r2SCAN+D3(BJ)-ATM+SOC run on NaCl-type tin monophosphide, Bi_Sn center, substitution level 1/16 finished: density of states within about 0.4 eV of the Fermi energy = 0.317 states/eV per atom
PBEsol+D3(BJ) run on β-silicon nitride, O_N center (site 2 of 2), substitution level 1/16 (remark: doubtful) finished: cell spin magnetic moment = 0.097 μ_B, maximum spin magnetic moment on a single atom = 0.005 μ_B